{"formula": "surface reaction Al(N(CH3)2)(CH3O)(ads) → Al(CH3O)(ads) + N(CH3)2(ads) on the Al termination of Al3Ta(110)", "xc": "r2SCAN+rVV10//rev-vdW-DF2", "remark": "this method puts whole depositions too far uphill", "reaction energy (each species adsorbed separately) [eV]": 0.57}
{"formula": "acidic Si–O hydrolysis (cluster: Si(OH)3-OSi(OH)3, model for: SiO2, etchant: aq. H3O⁺)", "case": "no further explicit waters, etchant at 1 mol/L, associative path", "xc": "r2SCAN-D4/SMD//B3LYP-D4", "remark": "this method missed its lab check; the change with temperature is unreliable; with so few waters the separated reactants lie too high, so the etchant seems too reactive", "log10 of the Eyring rate per bond in s⁻¹ (80 °C, 1 mol/L of etchant)": -1.2, "log10 of the Eyring rate per bond in s⁻¹ (160 °C, 1 mol/L of etchant)": 1.6}
{"formula": "isolated neutral Os–Au atom pair", "case": "Φ = V/V_C, with V_C the bare-nucleus Coulomb repulsion, lowest electronic state found", "xc": "scalar-relativistic r2SCAN", "remark": "not checked against measurements; lacks spin-orbit coupling, which matters here", "screening function (1.2 Å apart)": 0.00174, "screening function (1.3 Å apart)": 0.00119, "screening function (1.4 Å apart)": 0.000811, "screening function (1.5 Å apart)": 0.000545, "screening function (1.6 Å apart)": 0.000357, "screening function (1.8 Å apart)": 0.000126}
{"formula": "4H-SiC", "sg": "P63mc", "case": "Rh_Si, hexagonal Si site, spin moment 2 μB in charge state -1 and 3 μB in charge state -2", "xc": "r²SCAN", "remark": "such energies were too low in their lab check", "vertical photoionization energy (electron release from charge -2) [eV]": 0.56, "vertical emission energy if radiative (hole capture at charge -2) [eV]": 2.05, "vertical photoionization energy (hole release from charge -1) [eV]": 2.60}
{"formula": "Mo", "sg": "Im-3m", "case": "(110) equi-biaxial tensile straining with free Poisson relaxation perpendicular to the plane", "xc": "r²SCAN", "mean in-plane true stress (at 10% biaxial strain) [GPa]": 23.1, "mean in-plane true stress (at 11% biaxial strain) [GPa]": 22.2, "mean in-plane true stress (at 12% biaxial strain) [GPa]": 20.9}
{"formula": "wurtzite AlN with Ca on 8.33% of the cation sites and Hf on 8.33% of the cation sites", "case": "stress-free, one quasi-random Al40Ca4Hf4N48 cell", "xc": "r2SCAN+rVV10", "remark": "this method missed its lab check", "optical permittivity perpendicular to c": 4.60, "optical permittivity along c": 4.83}
{"formula": "a stack of WSe2, MoSe2 and WSe2 (bottom to top) in AbA CaC AcA stacking", "case": "sites lettered from the bottom, anions in capitals, strained to a common lattice", "xc": "optB86b-vdW", "remark": "not checked against measurements", "lattice constant [Å]": 3.295, "interlayer binding energy (per interface) [meV/Å²]": 25.11, "electrostatic potential step (vacuum above minus below) [mV]": 50.4, "out-of-plane 2D polarization (positive upward) [pC/m]": 0.446}
{"formula": "N_O in amorphous In-Ga-Zn-O (In:Ga:Zn = 3:1:1)", "case": "at an O site with original Zn–O bonds of 2.00 and 2.06 Å and In–O bonds of 2.12 and 2.21 Å", "xc": "HSE06", "remark": "a learned potential made the glass; not checked against measurements, and a related check on crystals missed; one site in one model", "reaction energy of filling the O vacancy (negative if favourable) (from ½N2, charge 0 when empty and -1 when filled, Fermi level at the conduction band minimum) [eV]": 0.36, "reaction energy of filling the O vacancy (negative if favourable) (from ½N2, charge +2 when empty and -1 when filled, Fermi level at the conduction band minimum) [eV]": 0.78}
{"formula": "monoclinic (P21/c) HfO2 with Y on 12.5% of the cation sites, Si on 6.25% of the cation sites and compensating vacancies on 3.12% of the O sites", "case": "stress-free, one quasi-random Hf26Y4Si2O62 cell", "xc": "HSE06", "mean static permittivity (at fixed strain)": 16.2, "lowest principal static permittivity (at fixed strain)": 14.5, "middle principal static permittivity (at fixed strain)": 16.5, "highest principal static permittivity (at fixed strain)": 17.6}
{"formula": "the first intermediate in the aqueous cleavage of the Si-O bond of Si(OH)3-OAl(OH)2(H2O) (a cluster model of a silicate of Al) by HF", "case": "3 further explicit waters, etchant at 1 mol/L, associative path; at this point: adduct", "xc": "ωB97M-V/SMD//B3LYP-D4", "Si-O Wiberg bond order (bond to the leaving group)": 0.72, "intrinsic atomic orbital charge on the central Si [e]": 1.90, "intrinsic atomic orbital charge on the leaving O [e]": -1.07, "Si-F Wiberg bond order (new bond)": 0.41}
{"formula": "reaction Ti(CH3CH(CH3)O)4(NH3)* → Ti(CH3CH(CH3)O)3(NH3)* + CH3CH(CH3)O* on N/Ti-terminated TiN(100)", "xc": "optB88-vdW//rev-vdW-DF2", "remark": "this method puts whole depositions too far uphill", "reaction energy (each species adsorbed separately) [eV]": 0.89}
{"formula": "HfF4(100) with an extra HfF4 formula unit", "case": "reaction Hf(hfac)2* + 2 F* → HfF2(hfac)2(g) at the added Hf atom (originally bonded to 6 F), 1.52 nm² slab cell", "xc": "r2SCAN+rVV10", "remark": "not checked against measurements", "desorption energy of the etch product [eV]": 2.88}
{"formula": "gaseous SnF3Br", "case": "name: bromotrifluorotin", "xc": "ωB97M-V//ωB97X-D3(BJ)", "change in the cation's energy on relaxing from the neutral's geometry [eV]": -0.63, "change in the anion's energy on relaxing from the neutral's geometry [eV]": -1.12}
{"formula": "an isolated pair of neutral Ar and La atoms", "case": "lowest electronic state found, the interaction energy over the bare nuclei's repulsion", "xc": "scalar-relativistic r2SCAN", "remark": "not checked against measurements; r2SCAN's free La atom has a configuration that isn't the lowest in CCSD(T)", "screening function (1.6 Å apart)": 0.00227, "screening function (1.8 Å apart)": 0.00131, "screening function (2 Å apart)": 0.000746, "screening function (2.2 Å apart)": 0.000411, "screening function (2.4 Å apart)": 0.000211, "screening function (2.6 Å apart)": 0.000104}
{"formula": "gallium zinc oxide (amorphous, 5 Ga per 1 Zn)", "case": "O atom (bonded to 3 Ga; 1.99 Å from the defect) at interstitial H (charge -1; as a hydroxyl; nearest metals Ga at 2.3 Å, Ga at 2.4 Å, Ga at 2.4 Å, Ga at 2.9 Å and Ga at 3.0 Å)", "xc": "r²SCAN", "remark": "such values missed their lab check; a learned potential made the glass; metals trap two of the electrons, and in HSE06 such forms are almost never as stable as charge +1", "quadrupole coupling C_Q of ¹⁷O [MHz]": 5.34, "field-gradient asymmetry η": 0.27}
{"formula": "SiCl4 + H2O → SiCl3OH + HCl (gas-phase protonolysis)", "xc": "PW6B95-D3(BJ)//ωB97X-D3(BJ)", "remark": "the same calculation in ωB97M-V missed its lab check on activation energies", "activation enthalpy at 298 K (from separated reactants, singlet path) [kJ/mol]": 86.3}
{"formula": "amorphous InGaZnO4 of low density (4.75 g/cm³)", "case": "O atom (bonded to 3 In at 2.01 to 2.13 Å), defect-free, quenched sample 6", "xc": "r²SCAN", "remark": "such values missed their lab check; a learned potential made the glass", "quadrupole coupling C_Q of ¹⁷O [MHz]": 4.47, "field-gradient asymmetry η": 0.64}
{"formula": "NH adsorbed on Co/Si-terminated CoSi(100)", "case": "slab cell with a surface area of 1.17 nm²", "xc": "optB88-vdW//rev-vdW-DF2", "remark": "not checked against measurements; the surface itself rearranges; at best metastable in rev-vdW-DF2", "mean formation energy per adsorbate (15.4 per nm², against NH3(g) and H2(g)) [eV]": 0.41, "mean formation energy per adsorbate (16.2 per nm², against NH3(g) and H2(g)) [eV]": 0.44, "mean formation energy per adsorbate (17.1 per nm², against NH3(g) and H2(g)) [eV]": 0.49}
{"formula": "H2S on Si(100)(2×1) with a single OH and a single H on each dimer, the OH groups aligned on one side of the row", "case": "molecular adsorbate, areal density 0.85 nm⁻²", "xc": "r2SCAN+rVV10", "shortest hydrogen bond (S-H···O, from the adsorbate's H to the acceptor) [Å]": 1.96, "largest change in S-H bond length on adsorption [Å]": 0.015}
{"formula": "bare Ru(0001)", "case": "band of the C-C stretch of CH3 bonded to C (mixed with the rock of CH3 bonded to C; skeletal bend at S bonded to C and three Ru; one mode per cell) at the reacting site after the step EtSH → SEt* + H* (EtSH dissociates at a bond to H), 1.0 nm² cell", "xc": "PBEsol", "remark": "such values missed their lab check in r2SCAN+rVV10; the product may have lower forms", "harmonic wavenumber [cm-1]": 1040}
{"formula": "gallium zinc oxide (amorphous, 1 Ga per 5 Zn)", "case": "O atom (neighbours Ga at 1.85 Å (which has 4 O), Zn at 1.90 Å (3 O), Zn at 1.98 Å (4 O); 3.45 Å from the defect) at an O vacancy holding one H (charge 0; as H on metal; the missing O was bonded to 4 Zn; nearest metals Zn at 1.9 Å, Zn at 1.9 Å, Zn at 1.9 Å, Zn at 2.7 Å and Zn at 2.9 Å)", "xc": "r²SCAN", "remark": "a learned potential made the glass; it may ionize in a larger cell; this form is never the stable one in HSE06", "net s spin on the atom (in its PAW sphere) [electrons]": 0.007, "net p spin on the atom (in its PAW sphere) [electrons]": 0.064}
{"formula": "gas-phase reaction Ti(NHMe)4 → TiH(NHMe)3 + HN=CH2", "xc": "transition-state theory on ωB97M-V", "remark": "not checked against measurements; the saddle lies below the separated products", "log10 of the high-pressure rate constant in s⁻¹ (200 °C)": -8.4, "log10 of the high-pressure rate constant in s⁻¹ (300 °C)": -4.8, "log10 of the high-pressure rate constant in s⁻¹ (400 °C)": -2.2}
{"formula": "Zn and V co-doped wurtzite AlN (16.7% and 8.33% of cation sites, respectively)", "case": "0 GPa, Al36Zn8V4N48 quasirandom supercell, single configuration", "xc": "r2SCAN+rVV10", "remark": "the gap is narrow, which makes responses unsure", "static permittivity perpendicular to c (at fixed strain)": 9.68, "static permittivity along c (at fixed strain)": 11.54}
{"formula": "free-standing rutile (P42/mnm) SnO2(100) slab with 8 cation layers", "case": "clean slab", "xc": "one-shot HSE06 on r2SCAN+rVV10 orbitals and geometries", "remark": "not checked against measurements; a one-shot gap may be too wide; the k-mesh can miss a band edge", "electron affinity (mean of both faces) [eV]": 6.22, "calculated band gap (counting any surface states) [eV]": 3.00}